Fe₂Y₂BC [Imma, orthorhombic] by r2SCAN -> avg. distance from C to its 4 NNs 1.930 Å